DFT results

formula  space group  system  lab value  functional  remark  result
Cu<sub>2</sub>SnSe<sub>2</sub>S  Cmc2<sub>1</sub>, #36  (100) slab  -  HSE06, as a correction to r²SCAN+rVV10  -  HSE06 E<sub>vac</sub> − E<sub>VBM</sub> at the most stable surface 5.26 eV; EA (HSE06) 4.57 eV
L10 CuAu  P4/mmm  (101) surface  -  RPBE  on (101), next to Au and Cu  RPBE energy barrier for dissociative chemisorption of H<sub>2</sub>(g) 0.85 eV; H<sub>2</sub> dissociation TS energy (RPBE) 0.85 eV; RPBE energy of H<sub>2</sub> fragments coadsorbed on neighboring sites 0.68 eV
scandium pyrosilicate  P2<sub>1</sub>/c, #14  -  -  r²SCAN+rVV10  -  total magnetic moment per atom 0.00 Bohr magnetons per atom
ordered Hg<sub>0.5</sub>Zn<sub>0.5</sub>O  R-3m, #166  -  -  HSE06  -  theoretical smallest valence-to-conduction band separation at the same k-point 2.32 eV; theoretical band gap with SOC 2.29 eV
BaAs<sub>2</sub>P  C2/m, #12  -  -  r2SCAN  -  total magnetic moment per atom 0.00 Bohr magnetons per atom
intermetallic CaSn  Cmcm, #63  -  -  r2SCAN  -  shear modulus 26 GPa; elastic modulus 64 GPa
CuGa<sub>3</sub>As<sub>2</sub>Se<sub>2</sub>  P-4m2, #115  -  -  DD-r²SCANH with spin-orbit coupling  -  energy by which the lowest direct gap exceeds the band gap with the DD-r2SCANH functional 0.00 eV
Cu<sub>2</sub>MgGeTe<sub>4</sub>  I-42m, #121  (001) slab  -  r²SCAN+rVV10  may be polar  surface energy σ 0.91 J/m^2
cubic potassium metaaluminate  -  -  -  HSE06  -  theoretical smallest valence-to-conduction band separation at the same k-point 4.56 eV
Ti2MoPb  P4/mmm  -  -  r2SCAN  -  bulk modulus B 138 GPa
Sr3Au4Al4  I-43m  (310) surface  -  PBEsol  -  surface energy σ 0.96 J/m^2
As<sub>2</sub>Te<sub>2</sub>Se  R-3m, #166  -  -  HSE06  -  theoretical smallest valence-to-conduction band separation at the same k-point 0.94 eV
Bi<sub>14</sub>Te<sub>13</sub>Se<sub>8</sub>  R-3, #148  -  -  r²SCAN+rVV10  -  density ρ 7.53 g cm⁻³; energy above the lowest-energy combination of other phases 7 meV/atom; cohesive energy E<sub>c</sub> 2.91 eV atom⁻¹
hafnium aluminum carbide (Hf<sub>3</sub>Al<sub>3</sub>C<sub>5</sub>)  P6<sub>3</sub>/mmc, #194  -  -  PBEsol  -  average volume per atom 11.7 Å³ per atom
Al<sub>8</sub>As<sub>7</sub>N  C2, #5  spin-unpolarized  -  r²SCAN+rVV10  -  density ρ 3.79 g cm⁻³; cohesive energy E<sub>c</sub> 4.16 eV atom⁻¹
CeCoIn5  P4/mmm  -  -  r2SCAN  -  elongation ratio of the Wulff shape 1; flatness of the minimum-surface-energy crystal shape 1.096; average surface energy γ<sub>avg</sub> of the Wulff particle 0.91 J/m^2; energy of formation of a 5 nm nanocrystal -0.165 eV atom⁻¹; sphericity of the Wulff shape 0.95
Hf<sub>4</sub>BN<sub>2</sub>  Cmcm, #63  (001) slab  -  RPBE  on (001), with the saddle 1.76 eV below the gas  RPBE energy barrier for dissociative chemisorption of CO(g) 0.00 eV
zirconium titanium carbide (ZrTi<sub>5</sub>C<sub>3</sub>)  C2/m, #12  dilute Li impurity  -  r2SCAN  -  dissolution energy of lithium 2.00 eV; enthalpy of solution of Li at saturation 2.00 eV; ΔV per Li atom 3.1 Å^3
YNiBN  P4/nmm  (110) surface, no spin  -  r²SCAN+rVV10  -  workfunction 3.18 eV
vanadium oxide (V<sub>12</sub>O<sub>29</sub>)  C2/m, #12  -  -  r²SCAN+U  -  formation energy from the elements -2.29 eV atom⁻¹
protactinium vanadium oxide (PaVO<sub>5</sub>)  C2/c, #15  -  -  HSE06  -  theoretical energy gap 4.43 eV
barium copper oxide (BaCu<sub>3</sub>O<sub>4</sub>)  Cmmm, #65  -  -  r²SCAN+U  -  minimum optical phonon frequency at q = 0 113 1/cm
La2NiO4  I4/mmm  no spin  La2NiO4 (Fmmm): density 7.02 g/cm³ (powder, 298 K, from literature cell parameters, X-ray density)  r2SCAN  -  density ρ 6.73 g cm⁻³; cohesive energy E<sub>c</sub> 6.29 eV atom⁻¹; density of states at the Fermi level 0.517 per eV per atom
Ba<sub>3</sub>Fe<sub>3</sub>Ge<sub>2</sub>NbO<sub>14</sub>  P321, #150  -  -  r²SCAN+U  -  density ρ 5.02 g cm⁻³; energy above the lowest-energy combination of other phases 6 meV/atom